compound	system	theory	remark	mean length of the stretching bonds [Å]
α-cristobalite SiO2(101) surface with 4.9 single silanol groups per nm²	band of the symmetric N-C stretch of CH3 bonded to N (mixed with the rock of CH3 bonded to N; 2 modes per cell) at the reacting site after the step O-H* + HfCp(NMe2)3 → O-Hf(C5H5)(NMe2)2* + HNMe2, 1.6 nm² cell	rev-vdW-DF2	the product may have lower forms	1.463
p(2×2) buckled-dimer reconstruction of clean Si(100)	band of the C-H stretch of CH3 bonded to N (one mode per cell) at the reacting site after the step Hf(NEtMe)4 → Hf(NEtMe)3* + NEtMe*, 1.2 nm² cell	DFT (PBEsol)	the product may have lower forms	1.109